First-principles data

formula  space group  theory  formation energy per atom [eV per atom]  experimental value
pyrite-type lead(IV) oxide  -  r²SCAN+rVV10  -1.01  PbO2 (tetragonal, P42/mnm): formation enthalpy -277.4 kJ/mol (298 K)
FeTaTe3  P21/m  r²SCAN+rVV10  -0.31  -
Eu2MgH6  P-3m1  HSE06  -0.50  -
Ca3Ni3Al  Cmcm  r²SCAN  -0.23  -